DFT results

DFT-r2SCAN gives Ca1 Y4 Zn5 (No. 123) an enthalpy of formation of -0.36 eV per atom.
DFT-r2SCAN gives YAuAs2 (Cmce) an average imaginary part of the interband relative permittivity (800–2500 nm) of 17.